cubic Ti2BeZn in Fm-3m, cubic; r²SCAN; bulk modulus B: 129 GPa
monoclinic Dy10TiSi9O34 in Cm, monoclinic; r²SCAN; bulk modulus B: 147 GPa